## Ta5C4S2 in R-3m
r²SCAN+D4, with independent particles results
film k at 248 nm: 1.94
n (film, λ = 248 nm): 2.69

## (H₃O)NO₃ in R3, No. 146
r²SCAN+rVV10 results
volumetric mass density: 1.92 g/cm³
energy above the lowest-energy combination of other phases: 9 meV/atom
cohesion energy: 3.63 eV/atom
observed: (H3O)NO3 (solid, Pna21): density = 1.764 g/cm³ (194 K)

## BeSiSe₃ in Cc, No. 9
r2SCAN results
modulus of elasticity in shear: 31 GPa
elastic modulus: 74 GPa

## AcMg2Si2 in P4/mmm
PBEsol results
bulk modulus: 67 GPa